Calculated properties

| formula | space group | theory | result |
|---|---|---|---|
| Sc2Ti2BiSb | No. 107 | r²SCAN | density of states at the Fermi energy including spin-orbit interaction 0.64 per eV per atom |
| Rb2NaGaO3 | No. 12 | r²SCAN | electron effective mass mn* (density of states) 0.38 m_0; conduction band effective density of states Nc at 300 K 6e+18 cm⁻³; energy separation to the next conduction band 2.37 eV; hole effective mass 11 m_0; hole DOS mass mdh 8.6 m_0; effective valence band density of states (300 K) 6.3e+20 cm⁻³ |
| Ti3Pd6Sn | P-1 | r²SCAN | calculated E_gap with SO coupling 0.00 eV |
| Sc3RuC4 | C2/m | r²SCAN | Sc 3d partial density of states at the Fermi level per eV per Sc atom 0.22; Ru 4d partial density of states at the Fermi level per eV per Ru atom 0.48; C 2p partial density of states at the Fermi level per eV per C atom 0.17 |
| BiPtGaO6 | No. 163 | r²SCAN | ε″ (interband, 0.5 eV) 1.2; ε″ (interband, 0.75 eV) 6.4; ε″ (interband, 1 eV) 7.4; ε″ (interband, 1.25 eV) 12; ε″ (interband, 1.5 eV) 9.5; ε″ (interband, 2 eV) 3.2 |
| Au5Zn2Al3 | No. 2 | r²SCAN | ħω_p 4.93 eV; square root of the mean-square Fermi velocity 7.59 ×10⁵ m/s; resistivity–mean free path product (ρλ) 16.4 ×10⁻¹⁶ Ω m²; ħω_p,min 4.59 eV; max. plasma freq. 5.32 eV; resistivity scaling figure of merit ρλ for the best axis 14.5 ×10⁻¹⁶ Ω m² |
| WNiP | No. 189 | r²SCAN | ε″ (interband, 0.5 eV) 61; ε″ (interband, 0.75 eV) 38; ε″ (interband, 1 eV) 32; ε″ (interband, 1.25 eV) 32; ε″ (interband, 1.5 eV) 28; ε″ (interband, 2 eV) 16 |
| YAgSe2 | No. 166 | HSE | calculated bandgap energy 2.46 eV |